Within r²SCAN, quasi-harmonic to first order, Ga3Zn5Sr2 [P4mm] is found to have an average linear CTE at 300 K (r2SCAN) of 19.7 10⁻⁶/K, a r2SCAN-calculated mean Grüneisen constant at 300 K of 1.71 and a constant-volume thermal pressure coefficient at 300 K from the r2SCAN functional of 3.43 MPa/K.

Within r²SCAN, quasi-harmonic to first order, Zr3AlN [Cmcm] is found to have an average linear CTE at 300 K (r2SCAN) of 6.6 10⁻⁶/K, a mean αL (r²SCAN, 300–1000 K) of 7.2 10⁻⁶/K, a r2SCAN-calculated mean Grüneisen constant at 300 K of 1.34 and a constant-volume thermal pressure coefficient at 300 K from the r2SCAN functional of 2.79 MPa/K.

ZnBe2Te3 [Cc] was studied in r²SCAN, quasi-harmonic to first order, where its average linear CTE at 300 K (r2SCAN) equals 8.8 10⁻⁶/K, its mean αL (r²SCAN, 300–1000 K) equals 10.0 10⁻⁶/K, its r2SCAN-calculated mean Grüneisen constant at 300 K equals 0.97 and its constant-volume thermal pressure coefficient at 300 K from the r2SCAN functional equals 1.43 MPa/K.

pyrochlore LHO was studied in r²SCAN, quasi-harmonic to first order, where its average linear CTE at 300 K (r2SCAN) equals 9.0 10⁻⁶/K, its mean αL (r²SCAN, 300–1000 K) equals 10.0 10⁻⁶/K, its r2SCAN-calculated mean Grüneisen constant at 300 K equals 1.97 and its constant-volume thermal pressure coefficient at 300 K from the r2SCAN functional equals 4.65 MPa/K. Measurements on it find a linear thermal expansion coefficient of 8.76 10⁻⁶/K.

Within r²SCAN, quasi-harmonic to first order, Sc3Se4 [C2/m] is found to have an average linear CTE at 300 K (r2SCAN) of 12.9 10⁻⁶/K, a mean αL (r²SCAN, 300–1000 K) of 13.7 10⁻⁶/K, a r2SCAN-calculated mean Grüneisen constant at 300 K of 1.28 and a constant-volume thermal pressure coefficient at 300 K from the r2SCAN functional of 2.19 MPa/K.

Nb25Ba4O40 [P2/m] was studied in r²SCAN, quasi-harmonic to first order, where its average linear CTE at 300 K (r2SCAN) equals 6.9 10⁻⁶/K, its mean αL (r²SCAN, 300–1000 K) equals 8.0 10⁻⁶/K, its r2SCAN-calculated mean Grüneisen constant at 300 K equals 1.43 and its constant-volume thermal pressure coefficient at 300 K from the r2SCAN functional equals 3.67 MPa/K.

RuSrO4 [I41/a] was studied in r²SCAN, quasi-harmonic to first order, where its average linear CTE at 300 K (r2SCAN) equals 8.9 10⁻⁶/K, its mean αL (r²SCAN, 300–1000 K) equals 9.9 10⁻⁶/K, its r2SCAN-calculated mean Grüneisen constant at 300 K equals 0.84 and its constant-volume thermal pressure coefficient at 300 K from the r2SCAN functional equals 1.88 MPa/K.

Within r²SCAN, quasi-harmonic to first order, RhMo3Ta4 [Pmmm] is found to have an average linear CTE at 300 K (r2SCAN) of 5.7 10⁻⁶/K, a mean αL (r²SCAN, 300–1000 K) of 6.0 10⁻⁶/K, a r2SCAN-calculated mean Grüneisen constant at 300 K of 1.71 and a constant-volume thermal pressure coefficient at 300 K from the r2SCAN functional of 4.13 MPa/K.